DFT results

Q: What does PET-MAD-S 1.6+D3(BJ) (machine-learned potential) give for a freestanding sheet of rhombohedral ordered In0.5Ga0.5S0.5Te0.5 (space group R3m, #160) (number of layers: 1)?
A: The cleavage energy is 0.3 J/m2.

Task: estimate the HSE06 hybrid DFT result for a freestanding sheet of monoclinic ordered Sn0.5Ge0.5SSe (space group P2_1/m, #11) (number of layers: 1) (remark: doubtful).
Answer: ionization energy 6.7 eV

Q: What does HSE06 hybrid DFT give for zinc substituting for gallium in tetragonal ordered CuIn0.5Ga0.5Te2 (space group I-42m, #121) (1 in every 4 substituted) (remark: doubtful: it includes the strain energy of another functional's geometry)?
A: The substitution energy is 0.4 eV.

Task: estimate the optPBE-vdW result for gallium substituting for indium in Ni3Sn-type InTi3 (1 in every 6 substituted).
Answer: substitution energy -0.6 eV

Task: estimate the HSE06 hybrid DFT result for a neutral vacancy on the zirconium sublattice in a sheet of ordered Hf0.5Zr0.5S2 (24-atom host supercell).
Answer: ionization energy 7.0 eV

Q: What does HSE06 hybrid DFT give for Mn substituting for Ag (site 1 of 2) in BeAg2SiSe4 (space group I-4) (6.25% Mn)?
A: The calculated widest gap near the Fermi level is 2.222 eV, the net spin moment of the cell is 5.999 μB and the largest spin moment on one atom is 4.482 μB.

Q: What does DFT (PBEsol) give for tetragonal Ag3Cu intermetallic (space group P4/nmm, #129) (remark: without LO-TO splitting)?
A: The highest zone-center phonon frequency is 218 cm-1.

Task: estimate the DFT (PBEsol) result for the (110) surface of TiMnRhCo (space group F-43m) (6.3 Å film).
Answer: density of states within about 0.2 eV of the Fermi level 0.826 states/eV per atom, spin polarisation near the Fermi level 2.90 % and largest spin moment on one atom 3.546 μB

Task: estimate the r2SCAN meta-GGA result for neutral antisite tantalum on the molybdenum sublattice (site 2 of 2) in trigonal vanadium molybdenum tantalum sulfide VMo2TaS8 (space group P3m1, #156) (36-atom host supercell).
Answer: largest spin moment on one atom 0.979 μB

Q: What does EAM (force field) give for the (100) surface of Zr6PtPd (space group I4/mmm) (9.3 Å film)?
A: The surface energy is 1.4 J/m2.

Task: estimate the PET-MAD-S 1.6 (machine-learned potential) result for tetragonal cadmium tin selenide Cd4SnSe5 (space group I4/mmm, #139).
Answer: formation energy -0.6 eV/atom

Task: estimate the SCAN+rVV10 result for a (101) film of Ti3Mo2Zn (about 9 Å thick ({310} on the underlying cubic axes), with Nb for the outermost Ti).
Answer: work function 3.7 eV

Task: estimate the PET-OMat-S (machine-learned potential) result for the (1 0 0) surface plane of tetragonal praseodymium ruthenium phosphide PrRu2P2 (space group I4/mmm, #139) (film thickness 6.0 Å).
Answer: surface energy 1.6 J/m2

Task: estimate the HSE06 hybrid DFT result for iodine substituting for sulfur in tetragonal vanadium sulfide V5S4 (space group I4/m, #87) (1 in every 12 substituted).
Answer: substitution energy 3.5 eV

Task: estimate the r2SCAN meta-GGA result for the (10-10) surface plane of hexagonal ScAuSn intermetallic (space group P6_3mc, #186) (film thickness 15.7 Å).
Answer: mean distance to the nearest neighbour 2.773 Å, distance between the film's outermost nuclei 14.74 Å and shortest distance between two atoms 2.714 Å

Task: estimate the DFT (PBEsol) result for monoclinic ordered GaP0.2As0.6Sb0.2 (space group Cm, #8).
Answer: calculated band gap 0.3 eV

Q: What does AM05 give for rhombohedral ordered Cd0.6Hg0.4Se (space group R3m, #160)?
A: The calculated gap between filled and empty levels is 0.000 eV.

Q: What does r2SCAN meta-GGA give for orthorhombic CaMg2Ir intermetallic (space group Cmcm, #63)?
A: The lattice constant a is 4.247 Å, the lattice constant b is 10.35 Å and the lattice constant c is 8.023 Å.

Task: estimate the DFT (PBEsol) result for gallium substituting for zinc (site 1 of 2) in tetragonal ordered Mg0.2Zn0.8Te (space group I-4m2, #119) (1 in every 12 substituted).
Answer: substitution energy 1.1 eV

Task: estimate the r2SCAN meta-GGA result for trigonal Ru2Ir intermetallic (space group P-3m1, #164).
Answer: calculated band gap 0.0 eV

Task: estimate the DFT (PBEsol) result for a neutral vacancy on the indium sublattice in hexagonal yttrium indium telluride Y10In3Te3 (space group P-62m, #189) (32-atom host supercell, chemical potentials taken from the elemental phases).
Answer: formation energy 2.8 eV

Task: estimate the r2SCAN meta-GGA result for the (0 0 1) surface plane of monoclinic Ge3Te4 (space group C2/m, #12) (film thickness 12.4 Å).
Answer: surface energy 0.1 J/m2

Task: estimate the DFT-LDA result for monoclinic ordered Nb0.5Ta1.5C (space group C2/m, #12).
Answer: density of states within about 0.4 eV of the Fermi level 0.344 states/eV per atom

Task: estimate the HSE06 hybrid DFT result for silicon substituting for germanium in hexagonal Rh6CaGe3Sb (space group P-6m2, #187) (1 in every 9 substituted).
Answer: substitution energy -0.5 eV